[r²SCAN] hexagonal Bi2CuZr6 (P-62m, no. 189): volume = 22 Å3/atom
[r²SCAN+U+rVV10] monoclinic Br3I3Mn2 (Pm, no. 6): volume = 32 Å3/atom